Computed values

1. a-InGaZnO₄, O atom (bonded to 3 In and 1 Zn at 2.06 to 2.24 Å), defect-free, melt-quenched sample 8: LAK on r2SCAN geometries (remark: such values missed their lab check; a learned potential made the glass; the sign means little, as η is near 1) quadrupole coupling C_Q of ¹⁷O -2.88 MHz
2. amorphous multicomponent oxide with In, Ga and Zn cations in a mole ratio of 5:1:6, O atom (bonded to 4 In; 3.70 Å from the defect) at interstitial H (charge +1; as a hydroxyl; nearest metals Zn at 2.4 Å, Zn at 2.5 Å, In at 2.5 Å, Zn at 2.5 Å and Ga at 2.6 Å): LAK on r2SCAN geometries (remark: such values missed their lab check; a learned potential made the glass) quadrupole coupling C_Q of ¹⁷O -2.48 MHz
3. amorphous In-Ga-O with In:Ga = 1:1, O atom (bonded to 1 In and 2 Ga; 2.96 Å from the defect) at an O vacancy (charge +2; the missing O was bonded to 2 In and 1 Ga; nearest metals In at 2.2 Å, In at 2.2 Å, Ga at 2.3 Å, Ga at 3.5 Å and Ga at 3.5 Å): r²SCAN (remark: such values missed their lab check; a learned potential made the glass) quadrupole coupling C_Q of ¹⁷O 6.15 MHz, field-gradient asymmetry η 0.57
4. amorphous In-Ga-O with In:Ga = 1:2, O atom (bonded to 1 In and 3 Ga at 1.87 to 2.29 Å), defect-free, melt-quenched sample 1: r²SCAN (remark: such values missed their lab check; a learned potential made the glass) quadrupole coupling C_Q of ¹⁷O -2.91 MHz, field-gradient asymmetry η 0.48